First-principles data

We ran HSE on Au₃Cs₃Sb₂ (R3̄m, #166) and found that its calculated band gap is 1.7 eV.

When Ca3O2(OH)2 (R-3m) is calculated with HSE, the calculated band gap is 5.9 eV.